Simulation summary

Crystal & Symmetry & Case & Method & Remark & Result \\
\hline
wurtzite gallium(III) nitride & P6$_{3}$mc, hexagonal & In–B complex (InGa–BGa), charge +1, spin 1/2, about C1 symmetry, nucleus: N with 4 Ga at 1.95 Å, 2.98 Å from the atom with the most spin & HSE06 & - & ¹⁴N HFC principal value A$_{ii}$ (lowest in magnitude) 1.76 MHz; intermediate-magnitude principal value of the ¹⁴N hyperfine tensor 1.80 MHz; largest-magnitude principal value of the ¹⁴N hyperfine tensor 9.29 MHz; part of the ¹⁴N hyperfine constant a$_{iso}$ due to core-electron spin polarization -2.40 MHz \\
bare α-Al2O3(0001) & - & ordered monolayer of the thiol C7H8S (R-SH → RS* + H*, R = benzyl, H* on a surface anion), 2.56 molecules per nm², 1 per cell & r2SCAN+rVV10 on rev-vdW-DF2 geometries & not checked against measurements & energy change per molecule on reaction of the gas with the uncoated surface (negative if energy is released) -2.45 eV \\
a free-standing (-111) film of 6 cation layers cut from monoclinic (P21/c) HfO2 & - & bare, doped with 2 Y for Hf and 1 O vacancy per 44 Å² cell, dopants in the middle layers & r2SCAN+rVV10 & not checked against measurements; the k-mesh can miss a band edge & depth of the valence band maximum below the higher of the two surface vacuum levels 6.86 eV; ionisation energy on the lower-vacuum-level side 6.33 eV; EA (higher-vacuum-level surface) 3.39 eV; electron affinity of the surface with the lower vacuum level 2.86 eV; computed band gap (counting any surface states) 3.5 eV \\
reaction ScCp2Cl* → ScCpCl* + (Cp)* on Al/Sc-terminated Al3Sc(111) precovered with 5.4 C2H5 per nm² & - & A = 2.03 nm² & harmonic transition-state theory on RPBE//rev-vdW-DF2 & the layer rearranges into a higher form than its reference, and a lower one may exist; may be too fast, as any rise to the separated fragments isn't counted; DFT didn't follow the whole path; the reactant is unbound in this method, so this means little & base-10 logarithm of the forward reaction rate constant in s⁻¹ at 200 °C -25.9; base-10 logarithm of the forward reaction rate constant in s⁻¹ at 300 °C -19.2; base-10 logarithm of the forward reaction rate constant in s⁻¹ at 400 °C -14.4 \\
H$_{2}$PO$_{4}$⁻-induced Si–O bond scission in Si(OSiH$_{3}$)(CH$_{3}$)$_{2}$–OSiH$_{3}$ (low-k OSG cluster model) in aqueous solution & - & 3 additional explicit water molecules, 1 M etchant, associative mechanism & ωB97M-V/SMD//B3LYP-D4 & this method missed its lab check & electronic complexation energy (reactant complex minus separated reactants) -34.2 kJ/mol; adduct-intermediate electronic energy measured from the reactants at infinite separation 8.2 kJ/mol; E$_{elec}$(TS2, Si–O breaking and H transfer) − E$_{elec}$(separated reactants) 26.0 kJ/mol; E$_{el}$(product complex) − E$_{el}$(separated reactants) -43.6 kJ/mol \\
Ru$_{2}$Al$_{3}$ & I4/mmm, tetragonal & substrate-free layer, 0.87 nm thick, parallel to the (110) plane, 4-layer slab at 300 K, current in the [1$\bar{1}$$\bar{1}$] direction & PBEsol + non-self-consistent spin-orbit coupling on rescaled r2SCAN geometries & not checked against measurements & ballistic conductance per unit width at E − E$_{F}$ = -0.2 eV 5.11 G₀/nm; ballistic conductance per unit width at E − E$_{F}$ = -0.1 eV 4.84 G₀/nm; ballistic conductance per unit width at E − E$_{F}$ = +0.1 eV 4.74 G₀/nm; ballistic conductance per unit width at E − E$_{F}$ = +0.2 eV 4.32 G₀/nm \\
elementary step HF* → F* + H* on the Al-terminated Al$_{3}$Ti(110) surface bearing 15.0 pre-adsorbed F per nm² & - & A = 1.4 nm² & optB88-vdW//rev-vdW-DF2 & the same calculation in rev-vdW-DF2 missed its lab check on clean surfaces' barriers; the surface itself rearranges; the layer rearranges into a lower form than its reference; the layer has a lower arrangement that the search missed; the barrier may be too high, as the path starts above the reactants' lowest state; counts from the reactant's rearranged layer; the top may be too high, as its layer is in a higher form than the reactant's; may include a further rebuilding of the surface; a lower path, on which other bonds change too, may exist; the saddle is mainly another motion than the bond's breaking & energy barrier for the surface reaction from the adsorbed initial state 1.56 eV \\
Ru diffusion along the Σ5 (001) twist grain boundary in fcc Rh & - & - & RPBE & the same calculation in r2SCAN missed its lab check; not relaxed in its magnetic state & segregation energy relative to the most stable site in bulk Rh (negative = favourable) -0.06 eV \\
interstitial H near the interface of pseudomorphic Ge on Si(001) & - & depth 5.8 Å in Ge (interface 1), bonded to 2 Ge in charge state +1 and to 1 Ge in charge state -1 & HSE06 & one site in one model; a charge may be bound only by the small cell; this method missed its lab check & isotropic Ge-73 hyperfine coupling constant of the atom with the largest spin density, charge state 0 -30.8 MHz \\
hydroxylated ($\bar{1}$11) face of monoclinic-phase HfO$_{2}$ with singly coordinated OH at 2.3 nm⁻² and bridging OH at 2.3 nm⁻² & - & band of the antisymmetric Mo-Cl stretch of Cl bonded to Hf and Mo (one mode per cell) at the reacting site after the step O-H* + MoOCl4 → O-MoOCl3* + HCl, simulation cell of 1.3 nm² & PBEsol & not checked against measurements; other bonds also changed, which the equation doesn't show; the product may have lower forms; less sure, as it couples to atoms that were held; rough, from few k-points & in-plane infrared intensity I$_{x}$ + I$_{y}$ per cell 140 km/mol \\
gaseous TiCl2(NEt2) & - & name: dichloro(diethylamido)titanium & binary-encounter-Bethe (BEB) theory on G0W0 levels//ωB97X-D3(BJ) & not checked against measurements & ionization rate constant K$_{iz}$ for Maxwellian electrons at T$_{e}$ = 2 eV 5.7e-16 m³/s; ionization rate constant K$_{iz}$ for Maxwellian electrons at T$_{e}$ = 3 eV 4.8e-15 m³/s; ionization rate constant K$_{iz}$ for Maxwellian electrons at T$_{e}$ = 5 eV 3.2e-14 m³/s; ionization rate constant K$_{iz}$ for Maxwellian electrons at T$_{e}$ = 10 eV 1.7e-13 m³/s \\
a shorted capacitor of tetragonal (P4mm) PbTiO3 (001) between Cr(001) electrodes & - & 16 cation planes thick, ending in TiO2 below and PbO above, bcc Cr strained to fit the film, abrupt single-domain model, at the bottom electrode & r2SCAN+rVV10 & this method missed its lab check; carriers spilled into the film in r2SCAN+rVV10, so barriers and fields reflect a pinned band edge, not the interface; sensitive to the k-mesh; includes any change in the interface's bonding & change in electron barrier height on polarisation reversal (pointing away from the electrode minus towards it) 0.55 eV; effective screening length λ 0.028 Å \\
clean (111) surface of iridium & - & band of the antisymmetric Mo-O stretch of O bonded to Ir and Mo (one mode per cell) at the reacting site after the step MoO2Cl2 → MoO2Cl* + Cl*, simulation cell of 1.0 nm² & PBEsol & the product may have lower forms & avg. bond length (stretching bonds) 1.774 Å \\
Y-doped GaAs (F-43m, 6.9×10²⁰ cm⁻³, 3.12% of Ga sites substituted) & - & periodically repeated neutral dopants, lattice constants fixed at the undoped r2SCAN values, no SOC & HSE06 on r2SCAN geometries & not checked against measurements & L-valley energy relative to the conduction band minimum in the undoped host 0.411 eV; doping-induced shift of the L valley relative to the conduction band edge 0.005 eV \\
a-InGaZnO (In:Ga:Zn = 3:1:2) & - & In atom (bonded to 5 O; 2.69 Å from the defect) at interstitial H (charge -1; as a hydroxyl; nearest metals Ga at 2.4 Å, Ga at 2.5 Å, In at 2.6 Å, In at 2.7 Å and Zn at 3.2 Å) & LAK on r2SCAN geometries & such values missed their lab check, which had only other elements; a learned potential made the glass; it may ionize in a larger cell; metals trap two of the electrons, and in HSE06 such forms are almost never as stable as charge +1; the sign means little, as η is near 1 & ¹¹⁵In quadrupolar coupling constant C_Q 201 MHz \\
CH$_{3}$OH* dissociation to CH$_{2}$OH* + H* on I/Mo(110) with 6.2 I atoms/nm² & - & A = 1.12 nm² & harmonic transition-state theory on optB88-vdW//rev-vdW-DF2 & the same calculation in rev-vdW-DF2 missed its lab check on clean surfaces' barriers & base-10 logarithm of the forward reaction rate constant in s⁻¹ at 200 °C 0.9; base-10 logarithm of the forward reaction rate constant in s⁻¹ at 300 °C 2.9; base-10 logarithm of the forward reaction rate constant in s⁻¹ at 400 °C 4.3; log10 of the reverse rate coefficient in s⁻¹ per surface site at 300 °C, for unit coverages of the reacting species 4.4; log₁₀ of the reaction probability per gas-surface collision at 300 °C, without blocking by the layer -9.2 \\